Computed values

intermetallic Sc3Rh2In4 (space group P-6, No. 174), substitutional gallium impurity at the indium site (12-fold site), 1 in every 12 substituted
functional: DFT (r2SCAN)
lattice constant a: 7.715 Å
lattice constant c: 3.439 Å
mean distance from the doped site to its 12 nearest neighbours: 3.015 Å
change in volume per atom: -1.161 %

intermetallic ScZr2Bi (space group Cmcm, No. 63), (001)-oriented surface, slab thickness = 8.5 Å
functional: hybrid DFT (HSE06)
remark: doubtful: it includes the strain energy of another functional's geometry
surface energy: 1.4 J/m2